Computed values

crystal; space group; case; method; result
InB₅N₅P; #156; -; rev-vdW-DF2; N(E) within ~0.4 eV of EF 0.292 states/eV per atom
ScHf4N5; I4/m; -3% uniaxial strain along [110], other dimensions held; PBE; "mean nearest-neighbour distance 2.208 Å; shortest center-to-vertex distance in the Hf coordination polyhedron 2.206 Å; maximum first-shell bond length around hafnium 2.265 Å"